Within PBE+D4, InAlAsSb (Pmm2) (+1.5% biaxial strain in the (100) plane) is found to have a computed band gap of 0.00 eV.